Simulation summary

1. FrUF6 (R-3): r2SCAN+U shifted to the HSE06 gap refractive index at 589 nm (across c) 1.55, refractive index at 589 nm (along c) 1.57
2. ordered Ba0.5Sr0.5NbO3 (P4/mmm): DFT-r2SCAN quadrupole coupling size (Sr) 2.18 MHz, highest NQR line (Sr) 0.364 MHz, field gradient Vzz (Nb) -0.37 ×10²¹ V/m², field gradient's asymmetry (Nb) 0.00, quadrupole coupling size (Nb) 2.90 MHz, highest NQR line (Nb) 0.483 MHz
3. K3HBrCl (P2_1/m): r2SCAN+rVV10 formation energy -1.5 eV/atom
4. KSO3Cl (Pnma): DFT-r2SCAN electrons per atom (filled shells, O 2p) 4.8, band centre from the valence band top (filled shells, O 2p) -2.54 eV
5. Mg2PbBi2 (P-3m1): DFT-HSE06 computed least direct gap 0.66 eV, computed band gap with spin-orbit coupling 0.00 eV
6. Hf2ZrAs2 (P4/mbm): DFT-r2SCAN bulk modulus 140 GPa
7. Pu2H2Br3Cl (P3m1): DFT-HSE06 computed least direct gap 3.16 eV
8. tungsten bronze Ba3TiNb4O15: DFT-r2SCAN quadrupole coupling size (Nb) 35.9 MHz, highest NQR line (Nb) 5.85 MHz